Within GGA-PBE, Li2TaNbO6 (R3) is found to have a mixing energy relative to LiNbO3 and LiTaO3 in the R3c structure of 3.134 meV atom⁻¹.